DFT results

CsKNa8Ba2 [P3m1] by PBE+D3 (remark: doubtful: it includes the strain energy of another functional's geometry) → KNa4Ba–CsNa4Ba mixing energy (P-6m2 endmembers as reference) 0.295 meV atom⁻¹